DFT results

1. magnesium oxide (MgO) (Fm$\bar{3}$m, #225), substitutional boron on the magnesium site complexed with substitutional nitrogen on the oxygen site, defect charge 0, Cs point symmetry: RPBE at r2SCAN's lattice bond length r(B–N) in the defect centre 1.418 angstrom
2. tantalum nitride (TaN) (P$\bar{6}$m2, #187), interstitial manganese diffusion: DFT (r2SCAN) Bader charge on Mn at the saddle point -0.23 e, m_Mn at the TS 1.34 μB, V$_{rel}$ (saddle point) 20.6 Å³, minimum Mn-N distance at the transition state 1.81 angstrom, minimum Mn-Ta distance at the transition state 2.24 angstrom
3. a-Ga-Zn-O (cation ratio Ga:Zn = 5:1), Ga atom (with a share of the trapped electrons; neighbours O at 1.87, 1.87 and 1.91 Å; nearest metal Ga at 2.41 Å; 1.45 Å from the defect) at an O vacancy (charge 0; the missing O was bonded to 2 Ga and 1 Zn; nearest metals Ga at 1.4 Å, Ga at 1.6 Å, Zn at 2.3 Å, Ga at 2.8 Å and Ga at 3.2 Å): HSE06 on r2SCAN geometries (remark: such values missed their lab check; a learned potential made the glass; the sign means little, as η is near 1) nuclear quadrupole coupling constant C_Q of ⁷¹Ga 15.9 MHz, quadrupole asymmetry parameter η 0.94
4. InSb (F-43m) at a substitutional Sn doping level of 4.5×10²⁰ cm⁻³ (Sb-site dopant fraction x = 3.12%), non-SOC calculation, ordered array of charge-neutral dopants, undoped r2SCAN+rVV10 cell parameters: HSE06 on r2SCAN geometries (remark: this method missed its lab check) Burstein–Moss shift of the undoped host at the same hole concentration in the rigid-band approximation 0.402 eV, optical effective mass of the undoped host at the same hole concentration in the rigid-band approximation 0.370 m_0, unscreened ħω_p (undoped host, rigid bands, same hole concentration) 1.30 eV
5. B on Si's site with added H near the interface of pseudomorphic Si0.75Ge0.25 on Si(001), in the silicon, 0.7 Å away from interface 1: DFT (r2SCAN) (remark: one site in one model; a metastable level in HSE06; the passivant doesn't stay bonded at the defect; the same calculation in HSE06 missed its lab check) (-1/-2) charge transition level above the VBM of Si$_{0.75}$Ge$_{0.25}$ 0.26 eV
6. single Ta atom adsorbed on TiN(111) with a complete F overlayer at the bulk-continuation N sites, surface reaction allowed: RPBE (remark: the same calculation in r2SCAN+rVV10 missed its lab check; it reacts with the surface, and a lower structure may well be missing; an idealized termination) E$_{bind}$ vs. free atom (> 0 if bound) 4.39 eV
7. bilayer of PtSSe (Se-Pt-S from the bottom) on PtSSe (S-Pt-Se from the bottom) sliding from AbC AcB to AbC BaC stacking, site order: bottom to top, uppercase = anion: rev-vdW-DF2 (remark: not checked against measurements; sensitive to the choice of valence shells) shear-type domain boundary energy (Frenkel-Kontorova) 0.867 eV/nm, tensile domain wall energy γ$_{DW}$ from the Frenkel-Kontorova model 1.436 eV/nm, tensile domain-wall width w from the Frenkel-Kontorova (FK) model 4.93 nm
8. molybdenum disilicide (MoSi$_{2}$) (I4/mmm, #139), neutral silicon-site vacancy, Si chemical potential set to that of the pure element: DFT (r2SCAN) (remark: not checked against measurements; vacancy energies converge slowly with the cell's size in this crystal) defect formation enthalpy ΔH$_{f}$ 2.4 eV
9. amorphous InGaZnO_x (In/Ga/Zn molar ratio 2/1/1), H atom (neighbours In at 1.78 Å (which has 3 O), In at 2.12 Å (5 O); nearest O at 2.61 and 2.70 Å) at an O vacancy with one H 2.3 Å away (charge 0; as H on metal; the missing O was bonded to 4 In; the metals nearest to the vacant site are In at 1.9 Å, In at 2.3 Å, In at 2.6 Å, In at 2.8 Å and In at 3.5 Å): LAK on r2SCAN geometries (remark: a learned potential made the glass; this form is never the stable one in HSE06) integrated s spin density within the atom's PAW sphere 0.010 electrons
10. AlAs (F-43m), Zn on Al's site at the Al core of the 30° Shockley partial, Burgers vector 1/6⟨112⟩, line along ⟨110⟩, glide plane (111), core structure: glide set, with its core atoms paired along the line, one defect per 16.1 Å of line: DFT (r2SCAN) d$_{NN}$(Zn), bulk, q = -1 2.45 angstrom, Lowdin charge of Zn, bulk defect in charge state -1 1.26 e
11. clean (110)-oriented InP surface, neutral Be atom on In's site, A = 1.47 nm² per surface cell: r2SCAN+rVV10 mean Be–host bond length with Be in the top atomic layer 2.15 angstrom, avg. Be-host bond length (Be in atomic layer 2) 2.22 angstrom, mean distance from Be in the third atomic layer to its bonded host neighbours 2.25 angstrom, mean Be-host bond length, fourth atomic layer 2.25 angstrom, average bond length between a Be atom in the sixth atomic layer and its host neighbors 2.25 angstrom
12. AlGa$_{7}$As$_{8}$ (F$\bar{4}$3m, #216), substitutional strontium on the aluminum site, ordered alloy, elemental reference states for all atomic chemical potentials: rev-vdW-DF2 with HSE06 band edges (remark: not converged with the cell's size; not checked against measurements) formation energy (E$_{F}$ = E$_{g}$/2) 1.40 eV, stable charge state q at midgap E$_{F}$ -1 e